First-principles data

monoclinic copper germanium sulfide, Vac_S⁰, at the S-rich extreme by r²SCAN -> defect formation energy 1.70 eV
SrZrP2 in R-3m, Vac_Sr⁰, at the Sr-rich extreme by r²SCAN -> defect formation energy 4.58 eV
CaPtIn2 in Cmcm, Vac_In⁰, at the In-rich extreme by r²SCAN -> defect formation energy 1.80 eV
orthorhombic strontium stannate in Pnma, Vac_O⁰, at the O-rich extreme by r²SCAN -> defect formation energy 4.69 eV
Ti4Rh3 in I4/mmm, neutral Rh vacancy, Rh-rich by r²SCAN -> defect formation energy 1.87 eV
ZrGe2O6 in C2/c, Vac_O⁰, at the O-rich extreme by r²SCAN -> defect formation energy 3.33 eV
Ir3Zn5 in Cmmm, Vac_Zn⁰, at the Zn-rich extreme by r²SCAN -> defect formation energy 1.62 eV
Ga2TeSe2 in I41md, Vac_Ga⁰, at the Ga-rich extreme by r²SCAN+rVV10 -> defect formation energy 2.96 eV
KTaWO6 in Ima2, neutral W vacancy, W-rich by r²SCAN+rVV10 -> defect formation energy 13.94 eV
ordered Mg0.25Cd0.5Zn0.25Se in I-42m, Vac_Cd⁰, at the Cd-rich extreme by r²SCAN+rVV10 -> defect formation energy 3.93 eV
Ca2Pt2Ge in C2/c, Vac_Ca⁰, at the Ca-rich extreme by r²SCAN -> defect formation energy 2.41 eV
Fe3Pd4Cu in P4/mmm, Vac_Fe⁰, at the Fe-rich extreme by r²SCAN -> defect formation energy 1.23 eV